Calculated properties

When a (11-20)-oriented surface of Ni-Cu-Al compound Ni2CuAl4 in R3m, #160 (5.5 Å film) is calculated with r2SCAN (remark: doubtful: the k-mesh, or the interpolation on it, may be too coarse), the DOS within ~0.2 eV of EF is 0.567 states/eV per atom. When FeAl3 in P42/mnm is calculated with r2SCAN, the volume is 15.2 Å³ per atom. We ran GAM on a (110) film of Ti2TaIr (about 9 Å thick, with Rh for the outermost Ir) and found that its electron work function is 4.14 eV. We ran LDA on a (1 1 0)-oriented surface of Au-Ag-Zn compound Au5AgZn4 in P4/mmm, #123 (6.4 Å film) (remark: doubtful: it includes the strain energy of another functional's geometry) and found that its γ_surf is 1.63 J m-2. When the Ag-Al compound AgAl5 in P-3m1, #164 is calculated with LDA, the DOS within ~0.4 eV of EF is 0.377 states/eV per atom. When a (001)-oriented film of Ba2LaO3 (barium lanthanum oxide) (about 12 Å thick (on the ordered crystal's own axes), with Sr for the outermost Ba) is calculated with r2SCAN, the DOS within ~0.2 eV of EF is 0.361 states/eV per atom. We ran HSE06 on a (001)-oriented film of GeO2 (germanium(IV) oxide) (about 10 Å thick) and found that its computed E_gap is 3.80 eV. We ran r2SCAN+D3(BJ) on a sheet of Sn5S8Se2 in C2/m (2 layers) (remark: doubtful) and found that its effective mass of electrons is 0.40 m₀. When a neutral native sulfur interstitial in BaO8S2Zn in P-3, #147 (36-atom cell, from the pure elements) is calculated with SevenNet-0 (machine-learned potential), the defect formation enthalpy ΔHf is 2.97 eV. When neutral antisite molybdenum on the sulfur sublattice (next to 2 Mo and 1 W) in a sheet of ZrWMoS6 (zirconium tungsten molybdenum sulfide) (27-atom cell) is calculated with HISS, the computed HOMO-LUMO gap is 0.357 eV. We ran PBEsol on Co substituting for Ti in TiO2-II in Pbcn (1 in 8) and found that its total spin magnetic moment of the cell is 1 μ_B and its highest spin magnetic moment among all atomic sites is 0.656 μ_B. We ran r2SCAN on Sn substituting for In (site 3 of 3) in Au5Ag6In3 in P3m1 (16.7% Sn) and found that its DOS within ~0.4 eV of EF is 0.284 states/eV per atom. We ran PBEsol on the (110) surface of Ti2TaMn3 in P4/mmm (8.4 Å film) (remark: doubtful) and found that its DOS within ~0.2 eV of EF is 1.328 states/eV per atom. We ran HSE06 on MgTiTa in P4/nmm and found that its DOS within ~0.4 eV of EF is 0.668 states/eV per atom. When an atomically thin sheet of ordered In0.25Ga0.75Se in P2/m, #10 (1 layer) is calculated with rVV10, the effective mass of electrons is 0.15 m₀. When Ta3W2Ru in P4/mmm is calculated with PBEsol, the volume is 16.2 Å³ per atom.